Q: What does r2SCAN+rVV10 give for Nb2OTe2 (I4/mmm)?
A: The total magnetic moment per atom is 0.00 μ_B/atom.

Q: What does r²SCAN give for LaCd4Bi4 (P-3m1)?
A: The total magnetic moment per atom is 0.00 μ_B/atom.

Task: estimate the GGA-PBE result for La2CuAlO5 (P-6m2).
Answer: total magnetic moment per atom 0.00 μ_B/atom

Q: What does r2SCAN+rVV10 give for Rb3FeCl5 (Cmcm) (remark: the magnetic order is undecided)?
A: The total magnetic moment per atom is 0.44 μ_B/atom.

Task: estimate the r2SCAN+U result for AgFeF5 (C2/m).
Answer: total magnetic moment per atom 0.00 μ_B/atom

Task: estimate the GGA-PBE result for CsNaCl2 (R-3m).
Answer: total magnetic moment per atom 0.00 μ_B/atom

Q: What does r2SCAN+D4 give for (C2H6O)(Cl2) (C2/c)?
A: The total magnetic moment per atom is 0.00 μ_B/atom.

Q: What does r2SCAN+U give for Ca2NiTeO6 (P21/c)?
A: The total magnetic moment per atom is 0.00 μ_B/atom.